Calculated properties

r2SCAN meta-GGA run on V3Re [Fm-3m], element: N finished: average binding energy E_b of N in the voids of the host lattice = 1.18 eV atom⁻¹, ΔV/V_0 on N insertion = 66.2 %, inserted N per f.u. = 4, energy of the N-filled structure relative to competing phases = 290 meV atom⁻¹, magnitude of the volume change per added N atom = 8.9 Å^3
r2SCAN meta-GGA run on A15 V3Ir [Pm-3n], element: N finished: average binding energy E_b of N in the voids of the host lattice = 0.93 eV atom⁻¹, ΔV/V_0 on N insertion = 34.0 %, inserted N per f.u. = 3, energy of the N-filled structure relative to competing phases = 441 meV atom⁻¹, magnitude of the volume change per added N atom = 6.1 Å^3